## gaseous AlMeF2, name: difluoro(methyl)aluminium
PBE0-D3(BJ)//ωB97X-D3(BJ) results
vertical ionization energy: 11.81 eV
adiabatic ionization energy: 10.65 eV

## gaseous SnBr4, name: tin tetrabromide
CCSD(T)//ωB97X-D3(BJ) results
remark: not checked against measurements
vertical ionization energy: 11.00 eV
adiabatic ionization energy: 10.35 eV
vertical electron affinity: 1.54 eV
adiabatic electron affinity: 2.52 eV
anion vertical detachment energy: 3.39 eV